Ag3Al7, (110) film, about 12 Å thick ({551} on the underlying cubic axes), with In for the outermost Al
functional: HSE
theoretical band-gap energy: 0.00 eV

palladium gallium telluride (Pd8GaTe2) (space group P-1, #2), (010) surface, slab thickness = 12.0 Å
functional: r2SCAN+SOC
theoretical band-gap energy: 0.00 eV

manganese gold carbide (Mn2AuC) (space group R-3m, #166)
functional: HSE03
theoretical band-gap energy: 0.00 eV

intermetallic Ti3Rh2Pt2 (space group C2/m, #12), (001) surface, slab thickness = 12.6 Å
functional: HSE
theoretical band-gap energy: 0.00 eV

thallium iodide (TlI3) (space group Pnma, #62), (001) surface, slab thickness = 19.1 Å
functional: HSE
theoretical band-gap energy: 2.67 eV

monoclinic GeO2
functional: r2SCAN+rVV10
theoretical band-gap energy: 2.89 eV
experimental value: GeO2 (rutile, P42/mnm): optical gap = 5.35 eV (direct-allowed transition)

ScAuIn (space group P63/mmc), (10-10) surface, 8.3 Å film
functional: HSE
theoretical band-gap energy: 0.00 eV

NaLi3Mn2Br4Cl4 (space group Pm)
functional: r2SCANh
theoretical band-gap energy: 4.27 eV

intermetallic HfAuAl (space group P-6m2, #187)
functional: r²SCAN
theoretical band-gap energy: 0.00 eV

intermetallic Ba3Ga2, (110)-oriented film, thickness ≈ 12 Å, Sr substituted for the outermost Ba
functional: GGA-PBEsol
theoretical band-gap energy: 0.00 eV

tungsten molybdenum carbide (WMoC) (space group P-3m1, #164), (10-10) surface, slab thickness = 10.5 Å
functional: LDA
theoretical band-gap energy: 0.00 eV

Mg2CdZn2Se5 (space group R3m), (11-20) surface, 4.1 Å film
functional: HISS
theoretical band-gap energy: 3.58 eV

Ce2N2Se (space group P-3m1)
functional: HSE12s
theoretical band-gap energy: 2.09 eV

Cs3PS3 (space group R3m, #160)
functional: r²SCAN
theoretical band-gap energy: 2.77 eV

CuFeSb, (11-20) film, about 8 Å thick
functional: HSE
theoretical band-gap energy: 0.00 eV

indium gold arsenide (InAuAs2) (space group C2/m, #12)
functional: HSE
theoretical band-gap energy: 0.00 eV